Calculated properties

According to r2SCAN, Ba2PN3 in Cmcm (remark: doubtful) has a hole mass (harmonic mean over directions) of 1.134 m_e.
According to HSE06, Ag₄SiSe₄ in Cm (remark: doubtful) has a hole mass (harmonic mean over directions) of 1.506 m_e.
At the SCAN level, BaSrTa2N2O4 in Cm shows a hole mass (harmonic mean over directions) of 0.385 m_e.
According to r2SCAN, AgAlSiTe₃Se in P1 (remark: doubtful) has a hole mass (harmonic mean over directions) of 1.129 m_e.
At the r2SCAN level, ordered In₀.₂Ga₀.₂Al₀.₆Sb in Cm shows a hole mass (harmonic mean over directions) of 0.163 m_e.
At the vdW-DF-cx level, KNaLiAu₃P₂ in R3m (remark: doubtful: the gap is so narrow that the bands may be inverted) shows a hole mass (harmonic mean over directions) of 0.154 m_e.
At the PBEsol level, K3Rb2AuO2Te in P-4m2 (remark: doubtful) shows a hole mass (harmonic mean over directions) of 1.853 m_e.
At the HLE17 level, Ba₄As₂S in Fd3̄m shows a hole mass (harmonic mean over directions) of 2.308 m_e.
At the PBEsol level, BaAlSnH in P3m1 shows a hole mass (harmonic mean over directions) of 0.424 m_e, a shear modulus (Hill average) of 33.73 GPa, a Young's modulus (Hill average) of 80.14 GPa, an elastic constant C11 of 114.2 GPa and an elastic constant C12 of 26.27 GPa.
According to TPSS, SnTeS4 in Pmn21 has a hole mass (harmonic mean over directions) of 0.706 m_e.
According to r2SCAN, ordered Ba₀.₅Sr₀.₅CuO₄ in P1 (remark: doubtful: two programs disagree under PBEsol) has a hole mass (harmonic mean over directions) of 2.789 m_e.
According to GAM, Pb₄CdS₂Se₃ in Cm has a hole mass (harmonic mean over directions) of 0.250 m_e.
According to PBEsol, TlHfSe₂Cl in P2₁/m has a hole mass (harmonic mean over directions) of 0.700 m_e, a shear modulus (Hill average) of 11.99 GPa, a Young's modulus (Hill average) of 30.72 GPa, a Poisson's ratio (Hill average) of 0.281 and a longitudinal speed of sound in a polycrystal of 2.380 km/s.
At the r2SCAN level, Ta₂VO₆ in P3̄1m (remark: doubtful) shows a hole mass (harmonic mean over directions) of 3.087 m_e.
At the TM level, ordered Sn₀.₅Ge₀.₅SSe in Cm (remark: doubtful: differences from other cells or methods may come from unequal k-meshes, smearings or other settings) shows a hole mass (harmonic mean over directions) of 0.596 m_e.
According to HSE06+D3(BJ), InGa3TeSe2S in Pm has a hole mass (harmonic mean over directions) of 0.323 m_e.
At the rSCAN level, Cs₂SnBr₂Cl₂I₂ in Fmmm (remark: doubtful) shows a hole mass (harmonic mean over directions) of 1.074 m_e.
At the MS-B86bl level, ordered Cd₀.₆Zn₀.₄Se₀.₄Te₀.₆ in Imm2 shows a hole mass (harmonic mean over directions) of 0.196 m_e.
At the optB86b-vdW level, a 2D slab of La₂PbI₂ in P3̄m1 (thickness 1 layer) (remark: doubtful: the gap is so narrow that the bands may be inverted) shows a hole mass (harmonic mean over directions) of 0.503 m_e.
According to r2SCAN, YSc₂In₂N₅ in I4/mmm has a hole mass (harmonic mean over directions) of 0.369 m_e.
According to r2SCAN+D3(BJ), BiRhBr6 in C2 has a hole mass (harmonic mean over directions) of 2.016 m_e.
At the PBEsol level, ordered Cs₀.₂₅Rb₀.₇₅GdSe₂ in R3̄m shows a hole mass (harmonic mean over directions) of 0.384 m_e, a shear modulus (Hill average) of 22.31 GPa, a Young's modulus (Hill average) of 55.87 GPa, an elastic constant C11 of 69.66 GPa, an elastic constant C12 of 19.53 GPa and an elastic constant C13 of 23.07 GPa.
At the PBEsol level, ordered Ba₂Cu₂Te₀.₅S₀.₅Se₂ in P1̄ (remark: doubtful: it relaxed to a cell whose proportions differ from the given one's by over 8%) shows a hole mass (harmonic mean over directions) of 0.459 m_e and an energy of mixing from Ba2Cu2SSe2 and Ba2Cu2TeSe2 in the C2/m structure of 19.54 meV/atom.
At the WC level, ordered SrHf₀.₅Zr₀.₅O₃ in I4/m shows a hole mass (harmonic mean over directions) of 2.342 m_e.